Simulation summary

NbAu2 [P6/mmm], r2SCAN structure
functional: LAK
remark: the lattice has imaginary phonons at 295 K in one or more functionals
product of bulk resistivity and electron mean free path for current along a, with constant mean free path: 29.8 ×10⁻¹⁶ Ω m²
(ρ₀λ)_c, constant mean free path: 9.54 ×10⁻¹⁶ Ω m²
resistivity-mean free path product ρλ in the constant-λ approximation (from the orientationally averaged conductivity): 17.5 ×10⁻¹⁶ Ω m²

aqueous-phase attack of the OH⁻ ion that cleaves the Si–N bond of Si(NHSiH3)(NH2)2-NH2 (a cluster representing silicon nitride), 3 further explicit waters, etchant at 1 mol/L, associative path
functional: PBE0-D3(BJ)/SMD//B3LYP-D4
remark: this method missed its lab check; in ωB97M-V/SMD it lies below a neighboring minimum, so is no barrier from that side
relative Gibbs energy of TS3 (Si-N scission, 25 °C, separated reactants = 0): 23.7 kJ/mol

surface-bound HN(CH3)2 on aluminum-terminated RuAl(100)
functional: optB88-vdW//rev-vdW-DF2
remark: the same calculation in rev-vdW-DF2 missed its lab check
surface binding energy of the adsorbate, E_b (negative if bound): -1.18 eV
ΔE_f (vs. CH4(g), NH3(g), H2(g)): 0.70 eV

titanium disilicide [Fddd], O bound to the Si vacancy
functional: r2SCAN+rVV10 on rescaled r2SCAN geometries
remark: not checked against measurements
base-10 logarithm of the number of vacancies per host atom needed to bind half of the oxygen atoms at 100 °C: -27.9
base-10 logarithm of the number of vacancies per host atom needed to bind half of the oxygen atoms at 400 °C: -15.5
base-10 logarithm of the number of vacancies per host atom needed to bind half of the oxygen atoms at 800 °C: -9.8

electron-induced dipolar dissociation of gaseous TiCl3(OH) into TiCl3⁺ and OH⁻
functional: CCSD(T)//ωB97X-D3(BJ)
remark: not checked against measurements; some of this molecule's thresholds have a large triples correction
thermochemical reaction threshold ΔE(0 K): 11.62 eV

(Ca + Ta)-doped rutile TiO2 (8-f.u. cell, Ti sites substituted with 1 Ca and 2 Ta), lowest arrangement found, stress-free, space group Cm, the ideal rutile cell's axes a ≤ b
functional: PBEsol on r2SCAN+rVV10 geometries
remark: not checked against measurements
average calcium Born charge along a: 2.69 e
bb component of the Born effective charge tensor averaged over Ca sites: 2.69 e
average Born effective charge of Ca along the c axis: 3.10 e
average oxygen Born charge along a: -2.83 e
bb component of the Born effective charge tensor averaged over O sites: -2.83 e
average Born effective charge of O along the c axis: -3.23 e

amorphous SiO2 slab terminated with OH at an areal density of 4.1 nm⁻², etch step (*O)3SiF + FNO(g) → (*O)2SiF2 + *ONO (FNO breaking the Si-O back bond), at the Si that starts bonded to F at 1.58, O at 1.60, O at 1.61 and O at 1.63 Å, whose 1.60 Å bond breaks, 1.45 nm² cell
functional: transition-state theory on HSE06-D3(BJ)//r2SCAN+rVV10 with a ωB97M-V cluster correction
remark: r2SCAN+rVV10 missed its lab check on barriers; a lower path may exist; one patch of a glass that a learned potential made; one site of one small amorphous model; the reference surface relaxed to a lower form; the surface is metastable, as it has a lower form
log10 reaction rate (s⁻¹ per free site, from gas, 1 Torr, 25 °C): -1.8
log10 reaction rate (s⁻¹ per free site, from gas, 1 Torr, 250 °C): -0.5
log10 reaction rate (s⁻¹ per free site, from gas, 1 Torr, 600 °C): 0.4
log10 of the rate constant in s⁻¹ for reaction from the adsorbed state at 25 °C: 2.9
log10 of the rate constant in s⁻¹ for reaction from the adsorbed state at 250 °C: 6.5
log10 of the rate constant in s⁻¹ for reaction from the adsorbed state at 600 °C: 8.3

gaseous OsF4, name: osmium tetrafluoride
functional: ωB97M-V//ωB97X-D3(BJ)
remark: a ground state's spin is unsure
spin multiplicity of the ground state: 5

bare Si(100) p(2×2) surface with tilted dimers, In atom (bonded to 3 C, and to Si of the surface) of intact adsorbed InMe3, coverage 0.85 per nm²
functional: PBEsol ΔSCF on r2SCAN+rVV10 geometries
remark: not checked against measurements; at best metastable, as a reacted form is lower
indium 3d5/2 core-electron binding energy relative to that of In bonded to 3 C in an isolated In(CH₃)₃ molecule: -2.74 eV

polar o-phase (Pca21) Hf0.5Zr0.5O2 (111) film with 5 layers of metal ions and vacuum on both sides, polar axis c, Hf and Zr in alternate planes, with 1 × (OH⁻ added on the positive face and H⁺ added on the negative face) per 45 Å² cell
functional: one-shot HSE06 on r2SCAN+rVV10 orbitals and geometries
remark: not checked against measurements; sensitive to the arrangement of H; the k-mesh can miss a band edge
electron affinity from the bulk CBM at the positive polar surface: 1.94 eV
electron affinity χ of the negatively poled surface, referenced to the bulk conduction band minimum: 1.39 eV

H interstitial near the interfaces of a Hf0.5Zr0.5O2/SiO2/Si(001) gate stack, 2.8 Å into the amorphous SiO2 from interface 3, the second interface of SiO2 with Hf0.5Zr0.5O2, bonded to 1 O at charge +1, bonded to 1 Hf at charge -1
functional: HISS
remark: one site in one model; shallow levels aren't counted
stable defect charge at E_F − E_V = 0, with E_V that of Si: 1 e
thermodynamically stable charge state for E_F at the Si CBM: -1 e

the aqueous cleavage of the Si-N bond of Si(NHSiH3)2F-NHSiH3 (a cluster model of silicon nitride) by water (helped by NH3), 3 further explicit waters, etchant at 1 mol/L, associative path
functional: ωB97M-V/SMD//B3LYP-D4
remark: this method missed its lab check; a lower path may exist; ωB97M-V's Si-N barriers are far below those from measured etch rates
gas-phase electronic component of the free-energy barrier at 25 °C: -16.8 kJ/mol
continuum solvation contribution to ΔG‡ at 25 °C: 6.1 kJ/mol
zero-point vibrational energy (ZPVE) contribution to the Gibbs energy of activation at 25 °C: 6.5 kJ/mol
thermal enthalpy contribution to the Gibbs free energy of activation at 25 °C: 1.3 kJ/mol
−TΔS‡ at 25 °C: 51.9 kJ/mol

gas-phase dissociation PhPO3H2 → C6H6O2P (SMILES O=[P](O)c1ccccc1) + OH, parent molecule: phenylphosphonic acid
functional: PBE0-D3(BJ)//ωB97X-D3(BJ)
remark: not checked against measurements
D_0: 4.86 eV

reaction AlH2F(g) → AlH2(g) + F(g)
functional: r2SCAN-D4//ωB97X-D3(BJ)
remark: not checked against measurements
D_0: 6.65 eV

thermal ALD of TaSi2 on Si-terminated TaSi2(10-12) from TaI5, then Si3H8, doses: 10 Pa for 2 s then 100 Pa for 10 s, with 5 s purges
functional: a mean-field microkinetic model on r2SCAN+rVV10//rev-vdW-DF2 (worse than guessing on published processes)
remark: this model missed its lab check; growth from the precursor alone may be false; saturation is unsure, as dense layers rebuild the surface; no growth of TaSi2; that may be false, as this functional puts deposition too far uphill; not yet steady
net growth per cycle of silicon at a deposition temperature of 100 °C: 0.00 atoms/nm²
net growth per cycle of tantalum at a deposition temperature of 100 °C: 0.00 atoms/nm²

dissociation of adsorbed SiH2OC(CH3)(CHC(CH3)(O)) into adsorbed SiHOC(CH3)(CHC(CH3)(O)) and an adsorbed H atom on the Si-terminated (111) surface of CoSi2
functional: r2SCAN+rVV10//rev-vdW-DF2
remark: the same calculation in rev-vdW-DF2 missed its lab check; no saddle, as the path falls straight to the products
peak energy of the proposed reaction pathway with respect to the adsorbed reactant: 0.20 eV